Br-exchanged Ge(100)-(2×1):H (one H per dimer atom) with 4.7 H per nm² converted to Br, 1.28 nm² cell / r2SCAN+rVV10 (remark: from a provisional projection) / mean Br-Ge ICOHP (added Br bonded to 1 Ge): -5.85 eV / mean Br-Ge bond order ICOBI (added Br bonded to 1 Ge): 0.93